formula; space group; system; theory; remark; magnetic moment per atom [μB per atom]
B2 MnPd; -; +2.4% biaxial (001) strain at constant perpendicular cell length; DFT-HSE06; not the ground state; 2.4
rhombohedral Co3PO8; R-3m, No. 166; under 20 GPa; DFT-PBEsol; -; 0.2
tetragonal HgNiC4N4S4; I-4, No. 82; -; DFT-PBEsol; -; 0.1
trigonal Fe3Pt2Ni5 intermetallic; P3m1, No. 156; -; DFT-r2SCAN; -; 1.3
orthorhombic Ni3Ag intermetallic; Pmm2, No. 25; -; DFT-HSE06; -; 0.7
FeCo2Ni9; P4/mmm; at 2 GPa; DFT-r2SCAN; -; 1.1
trigonal CoIr2In3 intermetallic; P-3m1, No. 164; -; DFT-HSE06; -; 0.3
tetragonal rubidium iron fluoride Rb2FeF5; P4/mmm, No. 123; -3% uniaxial strain parallel to [001]; DFT-HSE06; -; 0.0
TaMoCo4Al2; P4/mmm; -1.5% biaxial strain in the (001) plane; DFT-PBEsol; -; 0.5
tetragonal MnAl2 intermetallic; P4/mmm, No. 123; parallel magnetic moments; DFT (LDA); doubtful; 0.2
orthorhombic MnFe8Pt2Pd intermetallic; Amm2, No. 38; +4.5% shear deformation between [001] and [010]; EV93; not the ground state; 2.3
V2Co3Pd; C2; -; SOGGA11; -; 0.3